Computed values

* Ca$_2$TaMoO$_6$(010) surface [P2$_1$/c]: r2SCAN meta-GGA surface energy per unit area 1.54 J m⁻²